[rev-vdW-DF2 on r²SCAN+rVV10 geometries] amorphous Si40O40N18C10H14 cell representing SiOCN with 11 at.% H, reaction Si-O + H2O → Si-OH + H-O of one molecule with one Si-O bond, one representative site, d(Si–O) = 1.62 Å, ∠Si–O–Si = 120°, attacked Si bound to 3 O + 1 N, leaving O to 2 Si (remark: not checked against measurements; the glass is a bond-switching model): energy of the molecule beside the bond before it reacts (relative to the free gas and the empty glass) = -0.57 eV